formula & system & method & remark & result \\
\hline
tetragonal GeO₂ & point defect Tc_Ge, charge -1, spin 1, about D2h symmetry, nucleus: Ge with 6 O at 1.83 to 1.93 Å, 2.9 Å from the atom with the most spin, mean of 2 alike & PBEsol on HSE06 geometries & - & quadrupole coupling eQVzz/h of ⁷³Ge -25.2 MHz; net spin on the atom (in its Voronoi cell) 0.003 electrons \\
an O vacancy in amorphous Ga2O3 & mean over 25 sites with 3 Ga around the O site & HSE & a learned potential made the glass; not checked against measurements; the RPA puts such levels lower in energy & transition level below conduction band (+2/0, after any downhill hop at each charge) 0.28 eV \\